Computed values

Calculations on Hf1 O8 Ti1 W2 [Cmm2, #35] with PET-MAD-S 1.6 (machine-learned potential) yield a bulk modulus of 242 GPa. Calculations on Mn at the vanadium position (Mn_V) in B2 VRu (12.5% Mn doping) with DFT (r2SCAN) (remark: doubtful: the cells may be in different spin or electronic states, so their differences needn't come from the stated change) yield a density of states within about 0.4 eV of the Fermi level of 0.917 states/eV per atom. With DFT (r2SCAN), we obtain for a neutral vacant Mg site (VMg) (site 1 of 2) in Hf2 Mg3 N6 Ta1 [C2/m, #12] (supercell size: 36 atoms, reference: pure elements) a defect formation energy of 1.63 eV. Calculations on Se3 Sn1 [P21/m, #11] with MS1 yield an energy of formation of -0.10 eV per atom. With DFT (PBEsol), we obtain for a neutral Pd antisite on the Y site (PdY) (18-fold site) in Au1 B1 Pd3 Y1 [P-31m, #162] (36 atoms/cell) a density of states within about 0.4 eV of the Fermi level of 0.341 states/eV per atom. With hybrid DFT (HSE06), we obtain for the (100) facet of Bi2 Cs1 F7 [Cmmm, #65] (7.3 Å slab) an ionization potential of 7.31 eV. Calculations on the (010) facet of dicalcium manganate [Pbam, #55] (13.9 Å slab) with TASK yield a net moment of 0.43 μB per atom. Calculations on Si at the Ga position (SiGa) (site 1 of 2) in Fe2 Ga2 Hf1 Ir2 Ti1 [P-4m2, #115] (sublattice concentration 1/8) with PBEsol+DMFT yield a largest lasting moment of a d shell in the paramagnet of 0.353 μB and a largest instantaneous moment of a d shell of 1.713 μB. With hybrid DFT (HSE06), we obtain for the (101) facet of Br2 Cl4 K2 S1 [I4/m, #87] (17.0 Å slab) a surface energy of 0.06 J/m². With DFT (r2SCAN), we obtain for the (110) facet of Ga2 Ge1 S1 [I-42d, #122] (4.0 Å slab) an ionization potential of 5.37 eV. With DFT (PBEsol), we obtain for a neutral vacant Si site (VSi) in C4 Hf2 Nb1 Si1 [Pmc21, #26] (32 atoms/cell) a density of states within about 0.4 eV of the Fermi level of 0.228 states/eV per atom. With HISS, we obtain for vanadium at the S position (4-fold site) in magnesium disulfate [P-1, #2] (sublattice concentration 1/8) a theoretical gap between filled and empty levels of 3.740 eV, a net spin moment of the cell of 1 μB and a largest spin moment on one atom of 0.806 μB. With hybrid DFT (HSE06), we obtain for Al1 Au2 Ca2 [C2/c, #15] a theoretical band gap of 0.00 eV. Calculations on a (101) surface slab of Al4 Cr1 (~12 Å thick ({215} of the parent tetragonal lattice), outermost Al replaced by Ga) with rMS-RPBEl yield a net moment of 0.30 μB per atom. Calculations on HfPdGa2 [Pnma] with HSE12s+SOC yield a theoretical band gap of 0.00 eV. With DFT (r2SCAN), we obtain for a neutral Al antisite on the Ti site (AlTi) (next to 3 Al, 3 Cu and 6 Ti) in Al3 Cu1 Ti2 [P3m1, #156] (supercell size: 24 atoms, reference: pure elements) a defect formation energy of -0.44 eV. With r2SCAN+D3(BJ), we obtain for Se at the Ta position (SeTa) (site 2 of 2) in 6R-tantalum disulphide [R3m, #160] (sublattice concentration 1/8) a substitution energy of 4.88 eV. Calculations on Co1 Cu4 In6 Ir1 [C2/m, #12] with PET-OMat-S (machine-learned potential) yield a volume of 16.8 Å³ per atom. Calculations on B at the S position (BS) (4-fold site) in Chevrel-phase Mo3S4 (sublattice concentration 1/16) with DFT (LDA) (remark: doubtful: it includes the strain energy of another functional's geometry) yield a substitution energy of 3.96 eV. Calculations on a neutral Pd vacancy in BaPdP [P-6m2] (24-atom cell) with hybrid DFT (HSE06) (remark: doubtful) yield a density of states within about 0.4 eV of the Fermi level of 0.417 states/eV per atom. With BEEF-vdW, we obtain for a (100) surface slab of chromium diphosphide (thickness of about 7 Å, with substitution of the outermost Cr by W) a density of states within about 0.2 eV of the Fermi level of 0.550 states/eV per atom. Calculations on a neutral O interstitial defect (O_i) in Ga5 In3 S4 Se4 [P1, #1] (supercell size: 32 atoms, reference: pure elements) with rVV10 yield a defect formation energy of -1.71 eV. Calculations on the (10-10) surface of LuAgSn [P63mc] (8.0 Å film) with HISS (remark: doubtful: it includes the strain energy of another functional's geometry) yield a surface energy of 1.34 J/m². Calculations on a neutral Sn interstitial (Sn_i) in Nb1 Pt1 S6 Sn1 [P3m1, #156] (supercell size: 36 atoms, reference: pure elements) with SevenNet-l3i5 (machine-learned potential) (remark: doubtful: it includes the strain energy of another functional's geometry) yield a defect formation energy of 0.32 eV. With DFT (r2SCAN), we obtain for Cu1 In3 Pd4 [P4/mmm, #123] a lattice constant a of 3.221 Å, a lattice constant c of 12.66 Å, a density of 10.54 g/cm³, a mean distance to the nearest neighbour of 2.754 Å and a mean distance from Cu to its 14 nearest neighbours of 2.871 Å. Calculations on a neutral vacant C site (VC) (site 2 of 3) in C5 Nb4 Ta1 [R-3m, #166] (supercell size: 40 atoms, reference: pure elements) with DFT (PBEsol) yield a defect formation energy of 0.30 eV. Calculations on I at the Se position (ISe) (3-fold site) in rhombohedral dibismuth triselenide (sublattice concentration 1/21) with DFT (LDA) (remark: doubtful: it includes the strain energy of another functional's geometry) yield a substitution energy of -0.18 eV. Calculations on a neutral P antisite on the Al site (PAl) in Al1 In3 P3 Sb1 [Cm, #8] (supercell size: 32 atoms, reference: pure elements) with r2SCAN+rVV10 yield a defect formation energy of 2.51 eV. Calculations on a 2D form of Bi4 Ge1 Sn1 Te8 [Cm, #8] (1L) with DFT (LDA) (remark: doubtful: it includes the strain energy of another functional's geometry) yield an energy of formation of -0.12 eV per atom. With hybrid DFT (HSE06), we obtain for a neutral Ge vacancy (site 1 of 3) in La2NiAu3Ge4 [P-4m2] (30-atom cell, from the pure elements) (remark: doubtful: it includes the strain energy of another functional's geometry) a defect formation energy of 0.43 eV. Calculations on Al1 B1 In1 P3 [P3m1, #156] with hybrid DFT (HSE06) yield a theoretical widest gap near the Fermi level of 1.070 eV and a theoretical gap between filled and empty levels of 1.070 eV. Calculations on a (110) surface slab of Nb1 Ru3 Ti2 (approximately 9 Å thick, {110} in cubic notation, with cobalt replacing the outermost ruthenium) with DFT (r2SCAN) yield a density of states within about 0.2 eV of the Fermi level of 0.640 states/eV per atom.